DFT results

formula, space group, functional, remark, result, expt.
CoPt, "Pm-3m, cubic", EAM (force field), doubtful: the cell is unstable against strain in DFT, shear modulus (Hill average) 40.96 GPa; Young's modulus (Hill average) 116.1 GPa; elastic constant C11 245.7 GPa; elastic constant C12 226.7 GPa; elastic constant C44 95.86 GPa; Poisson's ratio (Hill average) 0.417, "CoPt (phase not stated): Young's modulus 196.13 GPa (tempered after quenching, partly ordered)"
BiO3Ru, "R3c, rhombohedral", MACE-MPA-0 (machine-learned potential), -, shear modulus (Hill average) 36.34 GPa; Young's modulus (Hill average) 99.26 GPa; elastic constant C11 211.4 GPa; elastic constant C12 155.1 GPa; elastic constant C13 92.61 GPa; elastic constant C33 116.0 GPa, -